Simulation summary

DFT-r2SCAN run on rhombohedral Pb₂Ra₅Te₄ (space group No. 166) finished: density ρ = 6.77 g/cm^3, signed distance to the hull of all other phases (positive above) = 31 meV per atom, crystal binding energy relative to isolated atoms = 3.58 eV per atom, N(E_F) = 0.04 per eV per atom
DFT-r2SCAN run on tetragonal AgGeSn₂Ta₂TiZn (space group No. 83) finished: density ρ = 10.24 g/cm^3, signed distance to the hull of all other phases (positive above) = 246 meV per atom, crystal binding energy relative to isolated atoms = 4.43 eV per atom, N(E_F) = 0.47 per eV per atom
DFT-r2SCAN run on hexagonal Be₃ScSi₃Zr₂ (space group No. 189) finished: bulk modulus K = 130 GPa
DFT-r2SCAN run on tetragonal Ba₃HfO₅ (space group No. 123) finished: average volume per atom = 17.9 Å³ per atom
the learned potential PET-MAD, at its own relaxed structure and not DFT's run on orthorhombic Ga₂Ge (space group No. 63) finished: volume V after geometry optimisation with a machine-learned force field = 20.57 Å³ per atom, formation energy from a machine learning potential at its own optimized geometries = 0.037 eV per atom, MLIP energy above competing phases (MLIP-relaxed structures) = 40 meV per atom
DFT-r2SCAN run on cubic CoMg₄Ni (space group No. 216) finished: density ρ = 3.48 g/cm^3, signed distance to the hull of all other phases (positive above) = 79 meV per atom, crystal binding energy relative to isolated atoms = 2.69 eV per atom, N(E_F) = 0.48 per eV per atom
r2SCANh run on RbNaLaTaO5 (space group P4/nmm) finished: total magnetic moment per atom = 0.00 Bohr magnetons per atom
DFT-r2SCAN run on VPt2Al4 (space group R-3m) finished: average volume per atom = 15.4 Å³ per atom
DFT-PBEsol run on monoclinic Co₃Se₄ (space group No. 12) finished: bulk modulus K = 117 GPa
r2SCAN+rVV10 run on Zn2Sn2As3P (space group Cc) finished: density ρ = 5.34 g/cm^3, signed distance to the hull of all other phases (positive above) = 3 meV per atom, crystal binding energy relative to isolated atoms = 3.13 eV per atom
DFT-r2SCAN run on monoclinic O₅W₃ (space group No. 14) finished: ΔH_f = -1.87 eV per atom
r2SCAN+rVV10 run on triclinic Ca₄TiSi₄O₁₄·5H₂O (space group No. 1) finished: density ρ = 2.80 g/cm^3, signed distance to the hull of all other phases (positive above) = 47 meV per atom, crystal binding energy relative to isolated atoms = 5.31 eV per atom
r2SCAN, harmonic run on triclinic Cd₄ClH₈K₂MnO₁₆ (space group No. 1) finished: r2SCAN wavenumber of the lowest Γ-point optical phonon (negative when imaginary) = 31 cm-1, r2SCAN wavenumber of the highest optical mode at Γ excluding the non-analytical term = 3805 cm-1, lowest cell-doubling phonon frequency (r2SCAN, negative if imaginary) = 16 cm-1, most negative vibrational frequency with the r2SCAN meta-GGA (0 if all frequencies are real) = 0 cm-1, ω_max (r2SCAN) = 3806 cm-1, mode-averaged phonon frequency ω_avg from the r2SCAN meta-GGA = 661 cm-1
DFT-PBEsol run on FeCo3Ni3B3 (space group P63mc) finished: density ρ = 8.27 g/cm^3, signed distance to the hull of all other phases (positive above) = 54 meV per atom, N(E_F) = 0.64 per eV per atom
DFT-r2SCAN run on rhombohedral O₂ScY (space group No. 166) finished: total magnetic moment per atom = 0.00 Bohr magnetons per atom
DFT-r2SCAN run on MoAgSi2 (space group C2/m) finished: ΔH_f = -0.11 eV per atom
DFT-r2SCAN run on Ba2Sr3O5 (space group R-3m) finished: total magnetic moment per atom = 0.00 Bohr magnetons per atom
r2SCAN+rVV10 run on monoclinic CMn₂N₂S₂ (space group No. 12) finished: shear modulus G = 20 GPa, modulus of elasticity = 51 GPa
r2SCAN+rVV10 run on trigonal AgAs₃In₄ (space group No. 164) finished: ΔH_f = -0.06 eV per atom
r2SCAN+rVV10 run on orthorhombic BiF₇Ru (space group No. 62) (remark: the magnetic order is undecided) finished: total magnetic moment per atom = 0.00 Bohr magnetons per atom
DFT-r2SCAN run on orthorhombic AcFe₅P₃ (space group No. 63) finished: shear modulus G = 66 GPa, modulus of elasticity = 168 GPa
r2SCAN+U run on hexagonal GeO₂Ti (space group No. 194) finished: average volume per atom = 15.5 Å³ per atom
DFT-r2SCAN run on monoclinic GeO₆W₂ (space group No. 6) finished: density ρ = 6.60 g/cm^3, signed distance to the hull of all other phases (positive above) = 67 meV per atom, crystal binding energy relative to isolated atoms = 6.10 eV per atom, N(E_F) = 0.06 per eV per atom
DFT-r2SCAN run on orthorhombic O₆TeZn₃ (space group No. 33) finished: total magnetic moment per atom = 0.00 Bohr magnetons per atom
DFT-r2SCAN run on cubic As₂Be₃ (space group No. 206) finished: bulk modulus K = 84 GPa
DFT-r2SCAN run on monoclinic BN₅Sc₄ (space group No. 4) finished: density ρ = 4.01 g/cm^3, signed distance to the hull of all other phases (positive above) = 40 meV per atom, crystal binding energy relative to isolated atoms = 6.60 eV per atom
r2SCAN+U run on tetragonal FeO₄Zr (space group No. 123) finished: ΔH_f = -2.30 eV per atom
r2SCAN+rVV10 run on trigonal Mg₃Rh₂Sb₄ (space group No. 156) finished: total magnetic moment per atom = 0.00 Bohr magnetons per atom
DFT-r2SCAN run on monoclinic AlAuO₆Te (space group No. 12), without spin polarization finished: average volume per atom = 12.5 Å³ per atom
DFT-r2SCAN run on (210)-oriented cubic ReTi surface (space group No. 221) finished: work function φ = 4.09 eV
DFT-r2SCAN run on (001)-oriented orthorhombic Fe₂GeLi surface (space group No. 59) finished: γ_surf = 0.93 J m-2
r2SCAN+U run on orthorhombic AgCrCuFeO₄ (space group No. 25) finished: ΔH_f = -1.46 eV per atom